Within DFT-r2SCAN, the (10-10) face of Ta8C5 (P6_3mc) is found to have a workfunction of 4.08 eV.

Within DFT-r2SCAN, Mg31Zn8RuO40 (P4/m) is found to have a bulk elastic modulus of 174 GPa.

Within r2SCAN+rVV10, Ag2MgGeSe4 (P-42m) is found to have a magnetic moment per atom of 0.00 Bohr magnetons per atom.

Within DFT-r2SCAN, UMgPt6 (P4/mmm) is found to have a magnetic moment per atom of 0.00 Bohr magnetons per atom.

Within DFT-r2SCAN, LaNiGa (P2_1/c) is found to have a shear modulus of elasticity of 25 GPa and a modulus of elasticity of 66 GPa.

Li8Al2S7 (P-1) was studied in DFT-r2SCAN, where its magnetic moment per atom equals 0.00 Bohr magnetons per atom.

Ti9S28 (P321) was studied in r2SCAN+rVV10, where its ΔH_f equals -0.88 eV/atom.

The (001) surface of Ca2NiSi3 (Pmmn) (no spin) was studied in DFT-PBEsol, where its specific surface energy equals 0.54 J/m².

Within DFT-r2SCAN, KAuO (I4/mmm) is found to have a shear modulus of elasticity of 16 GPa and a modulus of elasticity of 41 GPa.

AuAl3As2Te2 (P-4m2) was studied in r2SCAN+rVV10, where its ΔH_f equals -0.42 eV/atom.

Ga19Sn5IrO40 (Cm) was studied in G0W0 with spin-orbit coupling, where its calculated band-gap energy equals 2.38 eV.

MnIrP (Pnma) was studied in DFT-r2SCAN, where its magnetic moment per atom equals 1.19 Bohr magnetons per atom.

When La2Se3 (cubic, I-43d) is measured, the formation enthalpy is -933 kJ/mol (298 K). Within DFT-HSE06, La2Se3 (R-3c) is found to have a ΔH_f of -2.22 eV/atom.

Mg6Zr21C26 (Fm-3m) was studied in DFT-r2SCAN, where its ΔH_f equals -0.57 eV/atom.

Cu2GeS3 (Imm2) was studied in the study of doping limits (r2SCAN, against HSE06's band edges), where its depth of the n-type pinning level below the bottom of the conduction band equals -0.12 eV and its p-type dopability limit above the valence band edge equals -0.51 eV.

Within DFT-r2SCAN, a neutral O vacancy in Sc7Ga(AsO4)8 (I-42m) (O-rich) is found to have an E_f of 2.30 eV.

Within r2SCAN+rVV10, PmCd2F7 (P6_3/mmc) is found to have a mean atomic volume of 12.9 Å3/atom.

MgCdS2 (R-3m) was studied in DFT-HSE06, where its calculated smallest direct band-gap energy E_g,dir equals 2.64 eV.

Within r2SCAN+rVV10, Mg9Sb2Te6 (P-3m1) is found to have a mean atomic volume of 26.1 Å3/atom.

Within DFT-r2SCAN, SrCuZnGaS4 (P3_1) is found to have a bulk elastic modulus of 63 GPa.

Within DFT-r2SCAN, SmRu2P2 (I4/mmm) is found to have a bulk elastic modulus of 153 GPa.

Ti3Co2 (P4/mmm) was studied in DFT-r2SCAN, where its calculated band-gap energy equals 0.00 eV.

Within vdW-DF3-opt2, Ga(NH2)F2 (P2_12_12_1) is found to have a magnetic moment per atom of 0.00 Bohr magnetons per atom.

Within DFT-r2SCAN, LiMg2Al2PTe4 (C2) is found to have a magnetic moment per atom of 0.00 Bohr magnetons per atom.